DFT results

| Compound | Space group | System | Method | Remark | Result |
|---|---|---|---|---|---|
| hydroxylated monoclinic ZrO2(-111), with 4.5 bridging OH per nm² | - | reaction O-H* + Ti(OiPr)4 → O-Ti(OiPr)3* + iPrOH (first ligand exchange), 1.33 nm² cell | HSE06-D3(BJ)//r2SCAN+rVV10 | - | slab ε$_{LUMO}$ referenced to the vacuum level (after the step, any evolved gas removed) -1.41 eV |
| *Ti(CH$_3$)Cl$_3$ → *Ti(CH$_2$)Cl$_3$ + *H on Al$_3$Ti(110) (Al-terminated) | - | - | harmonic transition-state theory on r2SCAN+rVV10//rev-vdW-DF2 | the same calculation in rev-vdW-DF2 missed its lab check on barriers | log10(k$_1$/s⁻¹), forward step, T = 200 °C 0.4; log10(k$_1$/s⁻¹), forward step, T = 300 °C 2.6; log10(k$_1$/s⁻¹), forward step, T = 400 °C 4.2; log10 of the backward rate constant in site⁻¹ s⁻¹ at 300 °C and unit coverages 5.7; reactive sticking coefficient at 300 °C (log10) 0.0 |
| carborundum | F-43m, #216 | Ga_Si at the perfect screw dislocation, Burgers vector 1/2⟨110⟩, line along ⟨110⟩, core structure: glide set, reconstructed with a double period, one defect per 12.3 Å of line | DFT-r2SCAN | this method missed its lab check in Si | dislocation binding energy for a Fermi level 0.28 eV above the valence band maximum, positive if attractive 1.35 eV; dislocation binding energy for a Fermi level 1.72 eV above the valence band maximum, positive if attractive 0.57 eV |
| H interstitial defect near the Si$_3$N$_4$–GaN(1-100) interface | - | 3.4 Å into the amorphous Si3N4 from interface 2, bonded to 1 N at charge +1, bonded to 1 Si at charge -1, Fermi level at the VBM of GaN, against H2 molecules | DFT-HSE06 | one site in one model; not checked against measurements | ΔE$_f$, charge state -1 4.06 eV |
| monoclinic hafnium dioxide | - | aluminum substituting for hafnium neighboring tungsten substituting for hafnium, charge -2, spin 3/2, about C1 symmetry, nucleus: Hf with 7 O at 1.99 to 2.29 Å, 3.83 Å from the atom with the most spin | r2SCAN on HSE06 geometries | hardly checked against measurements for such a metal; the isotropic part lacks core polarization | isotropic hyperfine coupling constant of ¹⁷⁷Hf 5.19 MHz; axial part (A∥ − A$_{iso}$)/2 of the ¹⁷⁷Hf hyperfine tensor -0.37 MHz |
| Re | P63/mmc | free-standing 0.45 nm thick (0001) film, 2 atomic layers, 300 K, current along [1-100] | DFT-r2SCAN | not checked against measurements | ballistic conductance per unit width 8.51 G₀/nm; area-specific ballistic conductance G$_{bal}$/A 1.48 ×10¹⁵ S/m²; (G$_{bal}$/A)/(G$_{bal}$/A)_bulk 1.33; conductivity ratio σ/σ$_{bulk}$ assuming equal, constant relaxation times 1.22 |
| 2H-molybdenum(IV) sulfide | - | oxygen substituting for sulfur neighboring titanium substituting for molybdenum, 2H polytype, at the measured lattice, charge -2, Cs symmetry, local vibrational mode: the 2nd highest of 3 | DFT-r2SCAN | may lie within the host's longitudinal optical band | harmonic vibrational wavenumber 496 1/cm |
| gallium(III) arsenide | - | chromium substituting for gallium, neutral charge state, spin moment 3 μ$_B$, defect density 1×10²⁰ cm⁻³ | r2SCAN + T-matrix and Boltzmann transport | this method missed its lab check; leaves out scattering by the defect's spin or reorientation; rough, as its electronic state depends on the k-points | lattice thermal conductivity at room temperature with defect scattering from the mass difference only 41.2 W/m·K; κ$_{lat}$ at room temperature with the defect modeled as a pure force-constant perturbation 17.2 W/m·K |